AgLiCl2 (space group I-42d); DFT (r2SCAN); mean Bader basin volume (Li) 3.6 Å³; mean Bader basin volume (Ag) 24.0 Å³; mean Bader basin volume (Cl) 32.6 Å³